First-principles data

transition-state theory on optB88-vdW//r²SCAN+rVV10 (no better than guessing on published processes) predicts that the initial uptake of bis(acetylacetonato)dicarbonylruthenium after the inhibitor (dimethylamino)trimethylsilane (100 Pa; a full layer wherever it stays) on clean Ru(0001) vs. amorphous SiO2 with 4.1 OH/nm² (precursor at 10 Pa) (remark: r2SCAN+rVV10 missed its lab check on sticking probabilities; first steps on ideal surfaces, not a film's selectivity; one patch of a glass that a learned potential made; the slab has a lower form; this approach missed its lab check on selectivity; uptake on Ru(0001) is rough; uptake on SiO2 is rough) has a log10 of the uptake rate on Ru(0001) over that on SiO2 (150 °C) of 28.8.